According to r²SCAN, In<sub>2</sub>Ga<sub>3</sub>P<sub>3</sub>Sb<sub>2</sub> (No. 8) has an a of 7.217 Å, a unit-cell parameter b of 4.167 Å and a c-axis length of 17.34 Å.
At the PBEsol level, the α-OsP<sub>4</sub>(010) surface (t<sub>film</sub> = 14.0 Å) shows an ionization energy of 5.37 eV.